Computed values

formula	symmetry	method	result	experiment
inverse perovskite Nd3SnN	-	r²SCAN	density 7.50 g/cm³; decomposition energy (negative if stable) -25 meV/atom; D(EF) 0.58 per eV per atom	-
WCo5	P63/mmc, #194	r²SCAN	density 11.85 g/cm³; decomposition energy (negative if stable) 157 meV/atom; cohesive energy per atom 5.11 eV per atom; D(EF) 0.75 per eV per atom	-
β-Ta	P42/mnm, #136	PBEsol	density 16.63 g/cm³; decomposition energy (negative if stable) 13 meV/atom; D(EF) 0.82 per eV per atom	density 16.326 g/cm³ (β)
HfNbMoN3	R3, #146	r²SCAN	bulk elastic modulus 322 GPa	-